SiPCl (space group P1, triclinic), +0.8% uniaxial deformation along [001] by PBEsol+D3(BJ) (remark: doubtful) -> electron effective mass 0.94 m_e